Simulation summary

## diamond cubic elemental silicon (Fd3̄m, #227), Au-H pair (Au_Si–Hᵢ), charge +1, spin 1/2, about C1 symmetry, nucleus: Si with 4 Si at 2.35 to 2.36 Å, 3.8 Å from the atom with the most spin
HSE06 results
net spin within the atom's Voronoi cell: 0.033 electrons
s-orbital spin population in the atom's PAW sphere: 0.002 electrons
l = 1 component of the spin population in the atom's PAW sphere: 0.014 electrons
d-orbital spin population in the atom's PAW sphere: 0.001 electrons